Simulation summary

Within DFT-LDA, Ca4N2ClI (P-6m2) (-2% uniaxial strain along [11-20]) is found to have a calculated smallest valence-to-conduction band gap at the same k-point of 2.294 eV.